First-principles data

compound & case & theory & remark & result \\
\hline
diamond(100)-(2×1):H, one H on each dimer atom & etch step (*C)2(*CH)CH → the surface without it + CH2(g) (CH2 leaving, with its neighbour's H), 1.01 nm² surface cell & HSE06-D3(BJ)//r2SCAN+rVV10 & not checked against measurements & reaction energy (to the separated products, at the best site found) 11.17 eV \\
reaction Si2H6* → 2 SiH3* on Si-terminated MnP-type RhSi(011) (axes b < a < c) precovered with 8.8 Cl per nm² & surface cell area 1.58 nm² & RPBE//rev-vdW-DF2 & not checked against measurements; an adsorbed state may be short-lived & reaction energy (each species adsorbed separately) -0.18 eV \\
amorphous Nb2O5 & reaction Nb-O + HBr → Nb-Br + H-O of one molecule with one Nb-O bond, at one 2.09 Å bond picked for a low transition state, with the attacked Nb bonded to 5 O, and the leaving O to 2 Nb at an angle of 127° to the bond & r2SCAN+rVV10 & this method missed its lab check on reaction energies; a learned potential made the glass; other bonds change too; the search is unsure in glasses with a metal; the molecule falls apart with no barrier; the attacked bond doesn't fully break & reaction energy (from the free gas and the empty glass, negative if favourable) -1.13 eV \\
SnF$_4$ (001) surface & ligand transfer F* + BCl3 → Cl* + BFCl2, which hands Cl to a top Sn atom (originally bonded to 6 F; already with 2 Cl in place of as many F), 1.65 nm² surface cell & ωB97M-V//r2SCAN+rVV10 & not checked against measurements; the product has a lower form & reaction energy (from the separated reactants to the separated products) 0.20 eV \\
the reaction CH3OH* → CH3O* + H* on Ru(0001) precovered with 2.9 tmm per nm² & 1.02 nm² cell, tmm: trimethylenemethane & r2SCAN+rVV10//rev-vdW-DF2 & not checked against measurements & reaction energy (each species adsorbed separately) -0.71 eV \\
organosilicate glass (SiCOH) with one methyl group to three Si (modelled as Si30C10O55H30) & reaction Si-CH3 + HBr → Si-Br + CH4 of one molecule with one Si-CH3 bond, at one 1.83 Å bond picked as typical, with the attacked Si bonded to 3 O and 1 C, and the leaving C to 3 H and 1 Si at angles of 110°, 110° and 112° to the bond & r2SCAN+rVV10 & this method missed its lab check on reaction energies; the glass is a bond-switching model & reaction energy (from the free gas and the empty glass, with the by-product removed to the gas, negative if favourable) -0.93 eV \\
the reaction Mo(acac)* + O* → Mo* + CH3C(O)2CHC(CH3)O* on Mo(111) & acac: acetylacetonate & RPBE//rev-vdW-DF2 & this method puts whole depositions too far uphill & reaction energy (each species adsorbed separately) 0.49 eV \\
alpha-AlF$_3$ (01$\bar{1}$2) slab with one surplus AlF$_3$ formula unit on the surface & ligand transfer F* + TiCl4 → Cl* + TiFCl3, which hands Cl to the added Al atom (originally bonded to 5 F; already with 2 Cl in place of as many F), 1.92 nm² surface cell & RPBE//r2SCAN+rVV10 & not checked against measurements; a state may be metastable & reaction energy (from the separated reactants to the separated products, in the surface's lowest form found) 0.25 eV \\